Computed values

Crystal	Space group	Method	Remark	Formation energy from the elements [eV per atom]
Ti3TaIn2	P4/mmm	LDA	doubtful: it includes the strain energy of another functional's geometry	-0.2
tetragonal NaIn$_{3}$As$_{2}$Te$_{2}$	P$\bar{4}$m2, No. 115	PET-OMat-S (machine-learned potential)	-	-0.4
rhombohedral ordered Hg$_{0.8}$Zn$_{0.2}$S$_{0.6}$Se$_{0.4}$	R3m, No. 160	TM	-	-0.2
orthorhombic Rb$_{3}$K$_{3}$OSe$_{2}$	Fmm2, No. 42	PBEsol	-	-1.0
rhombohedral Ga$_{7}$Sb$_{5}$As$_{2}$	R3m, No. 160	r²SCAN+D3(BJ)-ATM+SOC	-	-0.3
tetragonal VTaRh$_{6}$	P4/mmm, No. 123	SCAN+rVV10	doubtful: it includes the strain energy of another functional's geometry	-0.6
Heusler ScPd$_{2}$In	-	optB88-vdW	-	-0.9
orthorhombic Mg$_{2}$CdSc$_{6}$Zn$_{3}$	Cmmm, No. 65	r²SCAN+SOC	doubtful: it includes the strain energy of another functional's geometry	-0.3
trigonal CsIn$_{5}$Bi$_{2}$	P3m1, No. 156	optB88-vdW	doubtful: it includes the strain energy of another functional's geometry	-0.1
orthorhombic Sc$_{3}$AsS$_{2}$	Immm, No. 71	SevenNet-0 (machine-learned potential)	-	-1.7
rhombohedral CoPt$_{2}$Al$_{4}$	R$\bar{3}$m, No. 166	MACE-MPA-0 (machine-learned potential)	-	-0.9
tetragonal AgCd$_{2}$GaSe$_{4}$	I$\bar{4}$2m, No. 121	optB88-vdW	-	-0.5
TiTa3Nb2C6	P3m1	revTPSS	-	-0.7
Hg7SeTe6	R3m	rVV10	doubtful: it includes the strain energy of another functional's geometry	0.0
monoclinic Ag$_{2}$Sn	C2/c, No. 15	SevenNet-l3i5 (machine-learned potential)	-	0.0
tetragonal Sr$_{2}$TiO$_{3}$F$_{2}$	P4/nmm, No. 129	r2SCAN	-	-3.7